{"compound": "homogeneous gas-phase protolytic reaction between In(NH2)2F and NH3 producing In(NH2)3 and HF", "method": "collision-limit rate theory on ωB97M-V//ωB97X-D3(BJ)", "remark": "this method missed its lab check on rates; no saddle was found, and the real rate may be far lower", "base-10 logarithm of an upper bound on the probability of reaction per collision (100 °C, high-pressure limit)": -9.2, "base-10 logarithm of an upper bound on the probability of reaction per collision (200 °C, high-pressure limit)": -7.3, "base-10 logarithm of an upper bound on the probability of reaction per collision (300 °C, high-pressure limit)": -6.1, "base-10 logarithm of an upper bound on the probability of reaction per collision (400 °C, high-pressure limit)": -5.2}
{"compound": "gas-phase ligand exchange NiH(tmeda)Cl + SiH4 → NiH2(tmeda) + SiH3Cl", "system": "tmeda: tetramethylethylenediamine", "method": "collision-limit rate theory on ωB97M-V//ωB97X-D3(BJ)", "remark": "not checked against measurements; no saddle was found, and the real rate may be far lower; a ground state's spin is unsure; needs a change of spin, so may be far slower; a second search found a slower path, over a saddle", "log10 of an upper bound on the reaction probability per collision (100 °C, triplet path, high-pressure limit)": -9.0, "log10 of an upper bound on the reaction probability per collision (200 °C, triplet path, high-pressure limit)": -7.1, "log10 of an upper bound on the reaction probability per collision (300 °C, triplet path, high-pressure limit)": -5.9, "log10 of an upper bound on the reaction probability per collision (400 °C, triplet path, high-pressure limit)": -5.1}
{"compound": "gas-phase formation of CuH and SiI(CH3)3 from CuI and SiH(CH3)3 via ligand exchange", "method": "collision-limit rate theory on ωB97M-V//ωB97X-D3(BJ)", "remark": "not checked against measurements; no saddle was found, and the real rate may be far lower", "base-10 logarithm of an upper bound on the probability of reaction per collision (100 °C, high-pressure limit)": -9.3, "base-10 logarithm of an upper bound on the probability of reaction per collision (200 °C, high-pressure limit)": -7.5, "base-10 logarithm of an upper bound on the probability of reaction per collision (300 °C, high-pressure limit)": -6.2, "base-10 logarithm of an upper bound on the probability of reaction per collision (400 °C, high-pressure limit)": -5.3}
{"compound": "homogeneous gas-phase protolytic reaction between ScCl3 and CH3OH producing Sc(CH3O)Cl2 and HCl", "method": "collision-limit rate theory on ωB97M-V//ωB97X-D3(BJ)", "remark": "this method missed its lab check on rates; no saddle was found, and the real rate may be far lower; the pair may be trapped as a complex", "base-10 logarithm of an upper bound on the probability of reaction per collision (100 °C, high-pressure limit)": -1.5, "base-10 logarithm of an upper bound on the probability of reaction per collision (200 °C, high-pressure limit)": -1.3, "base-10 logarithm of an upper bound on the probability of reaction per collision (300 °C, high-pressure limit)": -1.1, "base-10 logarithm of an upper bound on the probability of reaction per collision (400 °C, high-pressure limit)": -1.0}
{"compound": "homogeneous gas-phase protolytic reaction between TaH3I2 and H2 producing TaH4I and HI", "method": "collision-limit rate theory on ωB97M-V//ωB97X-D3(BJ)", "remark": "this method missed its lab check on rates; no saddle was found, and the real rate may be far lower", "base-10 logarithm of an upper bound on the probability of reaction per collision (100 °C, high-pressure limit)": -23.2, "base-10 logarithm of an upper bound on the probability of reaction per collision (200 °C, high-pressure limit)": -18.2, "base-10 logarithm of an upper bound on the probability of reaction per collision (300 °C, high-pressure limit)": -14.9, "base-10 logarithm of an upper bound on the probability of reaction per collision (400 °C, high-pressure limit)": -12.6}
{"compound": "homogeneous gas-phase protolytic reaction between NbH3F2 and H2 producing NbH4F and HF", "method": "collision-limit rate theory on ωB97M-V//ωB97X-D3(BJ)", "remark": "this method missed its lab check on rates; no saddle was found, and the real rate may be far lower", "base-10 logarithm of an upper bound on the probability of reaction per collision (100 °C, high-pressure limit)": -29.2, "base-10 logarithm of an upper bound on the probability of reaction per collision (200 °C, high-pressure limit)": -22.8, "base-10 logarithm of an upper bound on the probability of reaction per collision (300 °C, high-pressure limit)": -18.6, "base-10 logarithm of an upper bound on the probability of reaction per collision (400 °C, high-pressure limit)": -15.7}
{"compound": "gas-phase formation of MoH2(O)2 and BH2Cl from MoH(O)2Cl and BH3 via ligand exchange", "method": "collision-limit rate theory on ωB97M-V//ωB97X-D3(BJ)", "remark": "not checked against measurements; no saddle was found, and the real rate may be far lower; the pair may be trapped as a complex", "base-10 logarithm of an upper bound on the probability of reaction per collision (100 °C, high-pressure limit)": -6.5, "base-10 logarithm of an upper bound on the probability of reaction per collision (200 °C, high-pressure limit)": -5.1, "base-10 logarithm of an upper bound on the probability of reaction per collision (300 °C, high-pressure limit)": -4.2, "base-10 logarithm of an upper bound on the probability of reaction per collision (400 °C, high-pressure limit)": -3.6}
{"compound": "gas-phase ligand exchange ScCp2Cl + Si2H6 → ScHCp2 + SiH3SiH2Cl", "method": "collision-limit rate theory on ωB97M-V//ωB97X-D3(BJ)", "remark": "not checked against measurements; no saddle was found, and the real rate may be far lower", "base-10 logarithm of an upper bound on the probability of reaction per collision (100 °C, high-pressure limit)": -17.2, "base-10 logarithm of an upper bound on the probability of reaction per collision (200 °C, high-pressure limit)": -13.4, "base-10 logarithm of an upper bound on the probability of reaction per collision (300 °C, high-pressure limit)": -11.0, "base-10 logarithm of an upper bound on the probability of reaction per collision (400 °C, high-pressure limit)": -9.2}